First-principles data

## Ag1 Co1 Cu2 [Pmm2], -0.8% uniaxial strain along [001]
AM05 results
magnetic moment: 0.37 μB/atom

## As2 Nd1 Pd2 [I4/mmm]
DFT-PBEsol results
magnetic moment: 0.68 μB/atom

## GdNi4Sn2 [P42/mnm]
PBE+U results
magnetic moment: 0.00 μB/atom

## Au1 Ni6 Rb4 Sn2 [R-3m]
DFT-PBE results
magnetic moment: 0.25 μB/atom

## Re3Mn3In2C2 [P4mm]
WC results
remark: not the ground state
magnetic moment: 0.64 μB/atom

## Cu2CoAl [P-3m1], +1.5% uniaxial strain along [0001], other dimensions held
DFT-PBE results
magnetic moment: 0.00 μB/atom

## Co1 Cu1 Pt1 [P3m1], +3% biaxial strain in the (0001) plane
DFT-PBEsol results
magnetic moment: 0.67 μB/atom

## WVS2Se2 [P3m1], +2.4% biaxial strain in the (0001) plane, other dimensions held
DFT (LDA) results
magnetic moment: 0.09 μB/atom

## Co4 Ti1 W1 [Pmma]
DFT-PBEsol results
magnetic moment: 0.21 μB/atom

## Co3 Ge2 Si1 Ti3 [P-6], -1.5% biaxial strain in the (10-10) plane
DFT-PBE results
magnetic moment: 0.08 μB/atom

## L11 NiCu [R-3m]
DFT-PBE results
remark: doubtful
magnetic moment: 0.10 μB/atom

## Mn1 O6 Sr2 Ti1 [P4/mmm], +1.6% biaxial strain in the (001) plane, other dimensions held
DFT-PBEsol results
remark: not the ground state
magnetic moment: 0.30 μB/atom